Simulation summary

| crystal | case | functional | remark | peak cross-section of the O K-edge absorption (1st of 3 peaks) [Mb] | peak cross-section of the O K-edge absorption (2nd of 3 peaks) [Mb] | peak cross-section of the O K-edge absorption (3rd of 3 peaks) [Mb] |
|---|---|---|---|---|---|---|
| non-crystalline InGaZnO4 | O atom (neighbours Zn at 2.04 Å (which has 4 O), In at 2.08 Å (5 O), Zn at 2.09 Å (4 O), In at 2.11 Å (5 O); 2.75 Å from the defect) at an O vacancy (charge 0; the missing O was bonded to 2 In and 1 Zn; nearest metals Zn at 1.7 Å, In at 1.8 Å, In at 2.2 Å, Zn at 2.7 Å and Zn at 3.1 Å), 1 eV broadening, energies calibrated against the measured ZnO peak | LAK with a full core hole on r2SCAN geometries | not checked against measurements; a learned potential made the glass | 0.56 | 0.99 | 0.79 |